## amorphous HfO2 slab, bare before O was replaced by 2 Cl at 7.5 per nm², recoil ejection of HfCl3 from the surface, centre-of-mass kick of 4.456 eV on HfCl3 along the outward normal, anchored by 3 Hf-Cl bonds, Hf 1.39 Å under the highest atom, 1.19 nm² cell, 0 K, one trajectory, fragment defined as the kicked atoms plus attached ligands, excluding any that came off
r²SCAN molecular dynamics results
remark: a learned potential made the glass
decelerating force on the departing fragment at 32.04 fs: 1.27 eV/Å
decelerating force on the departing fragment at 62.04 fs: 1.12 eV/Å
decelerating force on the departing fragment at 95.04 fs: 0.98 eV/Å
decelerating force on the departing fragment at 134.04 fs: 0.93 eV/Å
decelerating force on the departing fragment at 173.04 fs: 0.72 eV/Å
decelerating force on the departing fragment at 218.04 fs: 0.70 eV/Å

## Si0.5Ge0.5(100) with Si-bonded OH and Ge-bonded H on each dimer, placed on alternate sides of the row, recoil ejection of GeH from the surface, kick along the outward normal to the group GeH as a whole, which has 1 Ge-Ge and 2 Ge-Si bonds to the surface and whose Ge lies 2.12 Å below the highest atom, 1.22 nm² cell at 0 K, one trajectory after a recoil of 8.166 eV, the departing fragment being the kicked atoms with any ligands that hung on them, less any that have broken away
r²SCAN molecular dynamics results
decelerating force on the departing fragment at 11.8 fs: 3.19 eV/Å
decelerating force on the departing fragment at 23.8 fs: 4.19 eV/Å
decelerating force on the departing fragment at 38.8 fs: 3.64 eV/Å
decelerating force on the departing fragment at 57.32 fs: 1.96 eV/Å
decelerating force on the departing fragment at 82.86 fs: 0.69 eV/Å
decelerating force on the departing fragment at 112.17 fs: 0.89 eV/Å

## fluorinated α-Al2O3(0001), with 15.3 bridging F per nm², then modified (O replaced by 2 F: 0.7 per nm²), recoil ejection of AlF from the surface, centre-of-mass kick of 17.78 eV on AlF along the outward normal, anchored by 3 Al-F bonds, Al 1.63 Å under the highest atom, 1.37 nm² cell, 0 K, one trajectory, fragment defined as the kicked atoms plus attached ligands, excluding any that came off
r²SCAN molecular dynamics results
decelerating force on the departing fragment at 6.27 fs: 6.59 eV/Å
decelerating force on the departing fragment at 12.79 fs: 8.38 eV/Å
decelerating force on the departing fragment at 20.15 fs: 7.65 eV/Å
decelerating force on the departing fragment at 29.85 fs: 6.03 eV/Å
decelerating force on the departing fragment at 43.74 fs: 1.98 eV/Å
decelerating force on the departing fragment at 59.68 fs: 1.78 eV/Å